Simulation summary

compound & space group & method & result \\
\hline
Ir1 Zr2 (110) surface & I4/mmm & DFT (PBE) & vacuum work function 3.78 eV \\
Rb2CF6 & I-42m & DFT (PBE) & cell volume per atom 21.2 Å³/atom \\